Computed values

r²SCAN+rVV10 run on CaAgBi (#189) finished: number of electrons in occupied 4d states per Ag atom = 9.9, Ag 4d-band center vs. E_F (occupied states) = -5.32 eV, number of electrons in occupied 6s states per Bi atom = 1.8, Bi 6s-band center vs. E_F (occupied states) = -11.62 eV, number of electrons in occupied 6p states per Bi atom = 4.6, Bi 6p-band center vs. E_F (occupied states) = -2.90 eV